Computed values

As measured, VS (P63/mmc) has a density of 4.89 g/cm³ (hexagonal, theoretical density). Within r2SCAN, hexagonal vanadium monosulfide [P63/mmc] is found to have a volumetric mass density of 4.40 g/cc, an energy relative to competing phases of -95 meV atom⁻¹ and an atomisation energy per atom of 5.13 eV/atom.
tetragonal Zr2Ir [I4/mcm] was studied in r2SCAN, where its volumetric mass density equals 10.19 g/cc, its energy relative to competing phases equals 33 meV atom⁻¹, its atomisation energy per atom equals 6.89 eV/atom and its N(E_F) equals 0.97 per eV per atom.
Experiment gives K2GeSe3 (P-1) a density of 3.48 g/cm³ (triclinic, directly measured density). Within r2SCAN, K2GeSe3 [P-1] is found to have a volumetric mass density of 3.36 g/cc, an energy relative to competing phases of -14 meV atom⁻¹ and an atomisation energy per atom of 3.21 eV/atom.
Within r²SCAN+rVV10, orthorhombic Sr2Au3As [Imm2] is found to have a volumetric mass density of 9.46 g/cc, an energy relative to competing phases of 37 meV atom⁻¹, an atomisation energy per atom of 3.93 eV/atom and a N(E_F) of 0.20 per eV per atom.